DFT results

With rVV10, we obtain for a sheet of AsSb3Se3Te3 (remark: doubtful) a conduction band minimum below the vacuum level of 4.82 eV.
Calculations on a sheet of SnS (on the lattice of SnSe) with DFT-LDA yield a conduction band minimum below the vacuum level of 3.71 eV.
With HSE06@PBE, we obtain for an atomically thin sheet of calcium cadmium chloride (CaCdCl4) a conduction band minimum below the vacuum level of 3.64 eV.
With DFT (PBE), we obtain for an atomically thin sheet of HfSnS2Se2 (+1.6% in-plane biaxial strain) a conduction band minimum below the vacuum level of 6.20 eV.
Calculations on an atomically thin sheet of Ge2BiSb3Te8 with DFT (PBE) (remark: doubtful) yield a conduction band minimum below the vacuum level of 4.28 eV.
With DFT (PBE), we obtain for an atomically thin sheet of GeBi2Se2Te2 (uniaxial strain ε_yy = -2%, y in-plane and ⊥ shortest lattice vector) (remark: doubtful) a conduction band minimum below the vacuum level of 4.38 eV.
Calculations on a sheet of BiSbSTe2 (+3% biaxial strain in its plane) with HSE06@PBE (remark: doubtful) yield a conduction band minimum below the vacuum level of 4.62 eV.
Calculations on an atomically thin sheet of hafnium titanium sulfide (Hf3TiS8) (+2% in-plane biaxial strain) with HSE06+D3(BJ) yield a conduction band minimum below the vacuum level of 5.29 eV.
With DFT (PBE), we obtain for an atomically thin sheet of copper chloride (CuCl2) (uniaxial strain ε_yy = +3%, y in-plane and ⊥ shortest lattice vector) (remark: doubtful) a conduction band minimum below the vacuum level of 6.36 eV.
Calculations on an atomically thin sheet of lead oxide (PbO) with PBE+D3(BJ) yield a conduction band minimum below the vacuum level of 2.02 eV.
Calculations on an atomically thin sheet of PbSeO3 (-1.5% in-plane biaxial strain) with r²SCAN+SOC yield a conduction band minimum below the vacuum level of 2.19 eV.
With r2SCAN meta-GGA, we obtain for an atomically thin sheet of As (remark: doubtful: it relaxed to a cell whose proportions differ from the given one's by over 8%) a conduction band minimum below the vacuum level of 3.84 eV.